Computed values

formula; case; functional; remark; result
Rh(EtCp)(CO) adsorbed on Rh(111); -; optB88-vdW//rev-vdW-DF2; the same calculation in rev-vdW-DF2 missed its lab check; ΔE_form (ref. Rh(s), CH4(g), H2O(g), H2(g)) 6.51 eV
Al(CH3)3Cl on Al/Ir-terminated IrAl(110); -; RPBE//rev-vdW-DF2; the same calculation in rev-vdW-DF2 missed its lab check; ΔE_form (ref. Al(s), CH4(g), HCl(g), H2(g)) 1.32 eV
Mo(NH2)Cl4 on β-Mo2N(001) with both Mo and N atoms in the terminating layer; -; optB88-vdW//rev-vdW-DF2; the same calculation in rev-vdW-DF2 missed its lab check; ΔE_form (ref. Mo(s), HCl(g), NH3(g), H2(g)) -7.54 eV
O interstitial in 1:4:1 (In:Ga:Zn) amorphous In-Ga-Zn oxide; at a site where it rests at charge 0 as a peroxide ion, with O bonded to Ga at 1.92 Å, Ga at 1.95 Å, and O bonded to Ga at 2.03 Å, Zn at 2.06 Å, Fermi level at the conduction band minimum, against ½O2; r²SCAN; "a learned potential made the glass; not checked against measurements, and a related check on crystals missed; a single hole may be bound too weakly; one site in one model"; E_form, charge state -1 -0.04 eV